Simulation summary

| Crystal | Case | Functional | Remark | Result |
|---|---|---|---|---|
| one Ti atom on free-standing monolayer 1H-MoSe2 with a vacancy of one Mo and all its six Se neighbours | where it lands | r2SCAN+rVV10 | this method missed its lab check | distance of the atom from the monolayer mid-plane 0.71 Å |
| CHNH₂/TiSi(210) (Si termination, lattice parameters b < c < a) | - | rev-vdW-DF2 | - | d(C_ads–Si_surf), shortest 1.88 Å; d(C_ads–Ti_surf), shortest 2.25 Å; d(N_ads–Ti_surf), shortest 2.16 Å; d(C–H) in the adsorbate 1.12 Å; d(C–N) in the adsorbate 1.45 Å; d(N–H) in the adsorbate 1.02 Å |